Computed values

Ti₂ZrN₄ [Cmcm] by r²SCAN → elastic constant (C11) 640 GPa, elastic constant (C12) 105 GPa, elastic constant (C13) 132 GPa, elastic constant (C22) 480 GPa, elastic constant (C23) 175 GPa, elastic constant (C33) 408 GPa
CrZn2Ga [P4/mmm] by r²SCAN → absorption of a small sphere in water (400 to 700 nm) 9.7 μm²/μm³, absorption of a small sphere in water (700 to 1350 nm) 4.4 μm²/μm³
Zn2O(SO4) [C2/m] by r2SCAN shifted to the HSE06 gap → onset of direct absorption at 1 per μm 6.19 eV, theoretical onset above band gap 0.80 eV, onset of direct absorption at 10 per μm 7.22 eV, direct absorption at 589 nm 0.00 per μm, efficiency of an ideal solar cell 0.5 μm thick by direct absorption 0.0 %
vacancy-ordered double perovskite PtRb₂I₆ by r2SCAN+rVV10 → gap slope with pressure -170 meV/GPa, theoretical gap slope with log volume 2.75 eV, theoretical least direct gap slope with log volume 2.64 eV, hydrostatic bulk modulus 16.2 GPa
perovskite NaSbO₃ by r²SCAN → bulk modulus 150 GPa
MoLa₂C₂ [Pnma] by r²SCAN → interband ε2 (3 eV) 11, interband ε2 (5 eV) 7.5
NbTlTeO₆ [Ima2] by r2SCAN shifted to the HSE06 gap → refractive index at long wavelengths 2.04, electronic permittivity 4.16, refractive index at 589 nm 2.10, birefringence at long wavelengths 0.072, birefringence at 589 nm 0.081, Abbe number 26
AlIn₂F₅ [Cmcm] by r2SCAN+rVV10 → nearest neighbours (Al–F) 1.79 Å, nearest neighbours (In–F) 2.58 Å
NpNa₂Cl₅ [Cmcm] by r2SCAN+rVV10 shifted to the HSE06 gap → refractive index at 589 nm (along a) 1.61, refractive index at 589 nm (along b) 1.61, refractive index at 589 nm (along c) 1.65
Ag₃Yb₅ [I4/mcm] by r²SCAN → reflectance (450 nm) 64 %, reflectance (550 nm) 66 %, reflectance (633 nm) 66 %, reflectance (650 nm) 66 %
AsPO4 [P21/m] by HSE → theoretical least direct gap 6.28 eV, theoretical band gap with spin-orbit coupling 6.13 eV
K3Sm2DyS6 [C2/m] by r2SCAN+rVV10 → nearest neighbours (Dy–S) 2.76 Å, nearest neighbours (Sm–S) 2.81 Å, nearest neighbours (K–S) 3.16 Å
ScBeB14 [Imma] by r²SCAN → formation energy -0.23 eV/atom
YHf2In4 [I4/mmm] by r²SCAN → states at Fermi level with spin-orbit coupling 0.43 per eV per atom
Nb₅Cr₃Se₂₀ [Pm] by r2SCAN+rVV10 → formation energy -0.79 eV/atom
Y2RuGa2 [C2/m] by r²SCAN → electrons per atom (filled shells, Y 4d) 1.9, band centre from the Fermi level (filled shells, Y 4d) -1.93 eV, electrons per atom (filled shells, Ru 4d) 7.5, band centre from the Fermi level (filled shells, Ru 4d) -1.93 eV, electrons per atom (filled shells, Ga 4s) 1.1, band centre from the Fermi level (filled shells, Ga 4s) -6.57 eV
La2Pd5Zn3 [Ibam] by r²SCAN → states at the Fermi level per eV per atom of its element (La 5d) 0.81, states at the Fermi level per eV per atom of its element (La 4f) 0.10, states at the Fermi level per eV per atom of its element (Pd 4d) 0.18, states at the Fermi level per eV per atom of its element (Zn 3d) 0.008
Au₂Ca₂Sr [Cmc2₁] by r²SCAN → absorption of a small sphere in water (400 to 700 nm) 56 μm²/μm³, absorption of a small sphere in water (700 to 1350 nm) 5.6 μm²/μm³
δ-CaTeO₃ by r2SCAN+rVV10 → electron mass (along c) 1.8 m_e, electron mass (along a) 2.2 m_e, electron mass (along b) 2.7 m_e
RhRbTeO₆ [P312] by r²SCAN → net magnetic moment 0.00 μB/atom
AlLa₂CaN [P4/mmm] by r2SCAN+rVV10 → mean Bader basin volume (Ca) 14.9 Å³, mean Bader basin volume (La) 25.2 Å³, mean Bader basin volume (Al) 44.7 Å³, mean Bader basin volume (N) 16.4 Å³
ZnPdTi [P4/nmm] by r²SCAN → nearest neighbours (Zn–Zn) 2.62 Å, nearest neighbours (Pd–Zn) 2.65 Å, nearest neighbours (Ti–Pd) 2.70 Å
Os₃PuK₂O₁₂ [C2] by HSE → theoretical band gap 0.48 eV
Ba2Zn3Ga4Ge [P-4m2] by r²SCAN → interband ε2 (0.5 eV) 82, interband ε2 (0.75 eV) 48, interband ε2 (1 eV) 28, interband ε2 (1.25 eV) 20, interband ε2 (1.5 eV) 22, interband ε2 (2 eV) 21